formula & symmetry & theory & result \\
\hline
ordered Rb$_{0.5}$Li$_{0.5}$LaSe$_{2}$ & No. 63 & r²SCAN+rVV10 & rms atomic displacement of rubidium per Cartesian direction at 298 K 0.149 angstrom; rms atomic displacement of lithium per Cartesian direction at 298 K 0.131 angstrom; rms atomic displacement of lanthanum per Cartesian direction at 298 K 0.095 angstrom; rms atomic displacement of selenium per Cartesian direction at 298 K 0.111 angstrom \\
CsCrCl$_{3}$ (cesium chromium trichloride) & No. 15 & r²SCAN+U+rVV10 & rms atomic displacement of cesium per Cartesian direction at 298 K 0.166 angstrom; rms atomic displacement of chromium per Cartesian direction at 298 K 0.132 angstrom; rms atomic displacement of chlorine per Cartesian direction at 298 K 0.145 angstrom \\
Sr$_{3}$Y$_{2}$Ge$_{3}$O$_{12}$ garnet & - & DFT (r2SCAN) & rms atomic displacement of strontium per Cartesian direction at 298 K 0.080 angstrom; rms atomic displacement of yttrium per Cartesian direction at 298 K 0.069 angstrom; rms atomic displacement of germanium per Cartesian direction at 298 K 0.064 angstrom; rms atomic displacement of oxygen per Cartesian direction at 298 K 0.082 angstrom \\
Ba$_{2}$CdS$_{3}$ & No. 62 & r²SCAN+rVV10 & rms atomic displacement of barium per Cartesian direction at 298 K 0.100 angstrom; rms atomic displacement of cadmium per Cartesian direction at 298 K 0.104 angstrom; rms atomic displacement of sulfur per Cartesian direction at 298 K 0.104 angstrom \\
Ba2CoRuO6 & C2/m & r²SCAN+U & rms atomic displacement of barium per Cartesian direction at 298 K 0.084 angstrom; rms atomic displacement of cobalt per Cartesian direction at 298 K 0.065 angstrom; rms atomic displacement of ruthenium per Cartesian direction at 298 K 0.058 angstrom; rms atomic displacement of oxygen per Cartesian direction at 298 K 0.084 angstrom \\
MgB$_{12}$C$_{2}$ & No. 74 & DFT (r2SCAN) & rms atomic displacement of magnesium per Cartesian direction at 298 K 0.087 angstrom; rms atomic displacement of boron per Cartesian direction at 298 K 0.054 angstrom; rms atomic displacement of carbon per Cartesian direction at 298 K 0.052 angstrom \\
Co$_{2}$(TeO$_{3}$)F$_{2}$ & No. 62 & r²SCAN+U & rms atomic displacement of cobalt per Cartesian direction at 298 K 0.078 angstrom; rms atomic displacement of tellurium per Cartesian direction at 298 K 0.074 angstrom; rms atomic displacement of oxygen per Cartesian direction at 298 K 0.094 angstrom; rms atomic displacement of fluorine per Cartesian direction at 298 K 0.103 angstrom \\
Mg$_{2}$NbN$_{3}$ & No. 15 & DFT (r2SCAN) & rms atomic displacement of magnesium per Cartesian direction at 298 K 0.072 angstrom; rms atomic displacement of niobium per Cartesian direction at 298 K 0.058 angstrom; rms atomic displacement of nitrogen per Cartesian direction at 298 K 0.068 angstrom \\
RbAgSe$_{4}$ & No. 19 & r²SCAN+rVV10 & rms atomic displacement of rubidium per Cartesian direction at 298 K 0.170 angstrom; rms atomic displacement of silver per Cartesian direction at 298 K 0.167 angstrom; rms atomic displacement of selenium per Cartesian direction at 298 K 0.146 angstrom \\
C8H10CoN4O6S2 & P-1 & r²SCAN+rVV10 & rms atomic displacement of cobalt per Cartesian direction at 298 K 0.122 angstrom; rms atomic displacement of carbon per Cartesian direction at 298 K 0.116 angstrom; rms atomic displacement of oxygen per Cartesian direction at 298 K 0.142 angstrom; rms atomic displacement of nitrogen per Cartesian direction at 298 K 0.123 angstrom; rms atomic displacement of hydrogen per Cartesian direction at 298 K 0.173 angstrom; rms atomic displacement of sulfur per Cartesian direction at 298 K 0.128 angstrom \\
TlSmW$_{2}$O$_{8}$ & No. 15 & DFT (r2SCAN) & rms atomic displacement of thallium per Cartesian direction at 298 K 0.129 angstrom; rms atomic displacement of samarium per Cartesian direction at 298 K 0.069 angstrom; rms atomic displacement of tungsten per Cartesian direction at 298 K 0.064 angstrom; rms atomic displacement of oxygen per Cartesian direction at 298 K 0.090 angstrom \\
LaI$_{3}$ (lanthanum iodide) & No. 63 & r²SCAN+rVV10 & rms atomic displacement of lanthanum per Cartesian direction at 298 K 0.119 angstrom; rms atomic displacement of iodine per Cartesian direction at 298 K 0.129 angstrom \\